| formula | space group | system | functional | remark | result |
|---|---|---|---|---|---|
| Ga5AlSn | P4/mmm | Pb substituting for Sn, 1 in 4 | DFT-HSE06 | - | average DOS within approximately ±0.4 eV of the Fermi level 0.329 states/eV per atom |
| CaPt2GaSi | No. 67 | Zn_Pt center (5-fold site), sublattice concentration 1/12 | r²SCAN+rVV10 | doubtful: the cells may differ in a second way, such as a distortion that only some of them made, so their differences needn't come from the stated change | average DOS within approximately ±0.4 eV of the Fermi level 0.398 states/eV per atom |
| HfPt6Ag | No. 123 | - | DFT-r2SCAN | - | average DOS within approximately ±0.4 eV of the Fermi level 0.747 states/eV per atom |
| AuCu2GaTe4 | No. 121 | V_Te^{0} center, cell size N_atoms = 32 | DFT-r2SCAN | - | average DOS within approximately ±0.4 eV of the Fermi level 0.480 states/eV per atom |
| Si4CGe3 | P-4m2 | neutral Ge vacancy (site 1 of 2), 64-atom cell | DFT-r2SCAN | - | average DOS within approximately ±0.4 eV of the Fermi level 0.070 states/eV per atom |
| Sc5InAl2 | No. 140 | Lu_Sc center (6-fold site), sublattice concentration 1/20 | DFT-PBEsol | - | average DOS within approximately ±0.4 eV of the Fermi level 1.065 states/eV per atom |
| YNb2Fe2 | No. 139 | N_i^{0} center, cell size N_atoms = 25 | DFT-PBEsol | - | average DOS within approximately ±0.4 eV of the Fermi level 0.771 states/eV per atom |
| In3S4 | No. 141 | - | N12 | - | average DOS within approximately ±0.4 eV of the Fermi level 0.341 states/eV per atom |
| MgCu2In | No. 194 | - | optB88-vdW | - | average DOS within approximately ±0.4 eV of the Fermi level 0.285 states/eV per atom |
| ZrTi3NbN5 | R3m | neutral Nb-on-Ti antisite (site 1 of 3), 40-atom cell | GAM | doubtful: the cells may differ in a second way, such as a distortion that only some of them made, so their differences needn't come from the stated change | average DOS within approximately ±0.4 eV of the Fermi level 0.421 states/eV per atom |
| Ir5Sn7 | No. 107 | Ru_Ir center (9-fold site), sublattice concentration 1/15 | DFT-r2SCAN | - | average DOS within approximately ±0.4 eV of the Fermi level 0.379 states/eV per atom |
| Cu3AsS4 | No. 215 | V_S^{0} center, cell size N_atoms = 32 | DFT-r2SCAN | - | average DOS within approximately ±0.4 eV of the Fermi level 0.325 states/eV per atom |
| Co5Ga3Sn2 | P21/m | neutral Co-on-Sn antisite (11-fold site), 40-atom cell | DFT-PBEsol | doubtful: it relaxed to a cell whose proportions differ from the given one's by over 8% | average DOS within approximately ±0.4 eV of the Fermi level 1.097 states/eV per atom; spin polarization P close to the Fermi level -11.44 %; total magnetization of the cell 5.117 μB; largest atomic spin magnetic moment 1.611 μB |
| TaRuPd2 | No. 123 | Fe_Ru center, sublattice concentration 1/8 | HSE03 | - | average DOS within approximately ±0.4 eV of the Fermi level 0.391 states/eV per atom; spin polarization P close to the Fermi level -19.23 %; total magnetization of the cell 4.553 μB; largest atomic spin magnetic moment 3.345 μB |
| Sc3AsTe3 | No. 11 | Se_As center, sublattice concentration 1/4 | DFT-r2SCAN | - | average DOS within approximately ±0.4 eV of the Fermi level 0.203 states/eV per atom |
| Ru3Ir2 | No. 187 | - | vdW-DF3-opt1 | - | average DOS within approximately ±0.4 eV of the Fermi level 0.906 states/eV per atom |
| In4S2SeTe3 | Imm2 | - | DFT-PBEsol | - | average DOS within approximately ±0.4 eV of the Fermi level 0.395 states/eV per atom |
| anti-NiAs-type NbN | - | Ag_Nb center, sublattice concentration 1/18 | BEEF-vdW | - | average DOS within approximately ±0.4 eV of the Fermi level 0.268 states/eV per atom |
| ZrAgZn2 | P4/mmm | neutral Zr-on-Ag antisite, 32-atom cell | DFT-r2SCAN | - | average DOS within approximately ±0.4 eV of the Fermi level 0.545 states/eV per atom |
| Ba3Mg2Al7 | No. 166 | Si_Al center (6-fold site), sublattice concentration 1/28 | DFT-HSE06 | - | average DOS within approximately ±0.4 eV of the Fermi level 0.384 states/eV per atom |
| La6ZnGa5 | No. 71 | - | DFT-PBEsol | - | average DOS within approximately ±0.4 eV of the Fermi level 0.775 states/eV per atom |
| TaIrAl2 | P4/mmm | - | DFT-r2SCAN | - | average DOS within approximately ±0.4 eV of the Fermi level 0.237 states/eV per atom |
| Ta4InC3 | P63/mmc | - | DFT (LDA) | - | average DOS within approximately ±0.4 eV of the Fermi level 0.281 states/eV per atom |
| Mo3VS3Te5 | No. 1 | - | DFT (LDA) | - | average DOS within approximately ±0.4 eV of the Fermi level 0.354 states/eV per atom |
| cubic antiperovskite PdCu3N | - | B_N center, sublattice concentration 1/7 | DFT-PBEsol | - | average DOS within approximately ±0.4 eV of the Fermi level 0.197 states/eV per atom |
| Sr2CoOsO6 | No. 87 | - | BEEF-vdW | - | average DOS within approximately ±0.4 eV of the Fermi level 0.645 states/eV per atom; spin polarization P close to the Fermi level 14.42 %; largest atomic spin magnetic moment 2.638 μB |
| Ta3NbTi2C6 | No. 156 | V_Ta^{0} center (site 1 of 3), cell size N_atoms = 48 | DFT-HSE06 | - | average DOS within approximately ±0.4 eV of the Fermi level 0.220 states/eV per atom |
| Pt2CuAl | P4/mmm | Ge substituting for Pt, 1 in 16 | BEEF-vdW | - | average DOS within approximately ±0.4 eV of the Fermi level 0.282 states/eV per atom |
| Nb5V2CN6 | No. 156 | P_N center (site 2 of 6), 5.56% P doping | mBEEF | - | average DOS within approximately ±0.4 eV of the Fermi level 0.313 states/eV per atom |
| Hf4NiSi | No. 97 | Pt_Ni center, sublattice concentration 1/4 | DFT-r2SCAN | doubtful: the average over energy may be far from the value at the Fermi level itself, and can even change the other way | average DOS within approximately ±0.4 eV of the Fermi level 0.973 states/eV per atom |
| TiAl3-type Pd3In | I4/mmm | - | BEEF-vdW | - | average DOS within approximately ±0.4 eV of the Fermi level 0.513 states/eV per atom |
| Si4C | No. 141 | As_Si center (next to 2 C), sublattice concentration 1/40 | DFT-PBEsol | - | average DOS within approximately ±0.4 eV of the Fermi level 0.145 states/eV per atom |